Calculated properties

Calculations on triclinic C26H26S2 (P-1, no. 2) with r2SCAN+D3(BJ) (remark: without LO-TO splitting) yield a highest phonon wavenumber at q = 0 (without LO–TO splitting) of 3190 cm⁻¹.